| crystal | space group | method | largest persistent d-electron local moment in the paramagnet [Bohr magnetons] | largest unscreened (instantaneous) d-shell local moment [Bohr magnetons] | effective mass enhancement |
|---|---|---|---|---|---|
| Cr2B | I4/mcm | PBEsol+DMFT | 0.212 | 1.905 | 1.243 |
| MoRuCoAl9 | R3 | PBEsol+DMFT | 0.721 | 1.724 | 2.118 |